Relaxed structures from a DFT study of the aqueous cleavage of the Ge-O bond of GeCl3-OGeH3 (a cluster model of GeO2) by HF; 3 further explicit waters

They can include metastable forms and fragments. Learned potentials proposed many of the starting structures.

An intermediate (3 Cl, 1 F, 2 Ge, 10 H and 4 O atoms, singlet), relaxed in B3LYP-D4 in a continuum of water:
20
pbc="F F F"
Cl -0.76 -0.913 3.295
Ge -1.872 -0.105 1.583
Cl -1.325 2.055 2.094
Cl -4.026 0.252 1.805
O -1.086 0.099 -0.08
Ge -0.99 -1.219 -1.445
F -2.218 -1.819 1.019
O 2.211 -0.913 0.859
O 0.121 2.103 -0.879
O 2.576 1.098 -0.963
H -0.258 -0.412 -2.519
H -2.437 -1.556 -1.791
H -0.161 -2.355 -0.851
H 2.779 0.717 -1.831
H -0.589 1.017 -0.357
H 1.424 -1.445 0.657
H 0.121 2.841 -0.249
H 1.072 1.789 -0.938
H 2.491 0.325 -0.351
H 2.928 -1.56 0.942
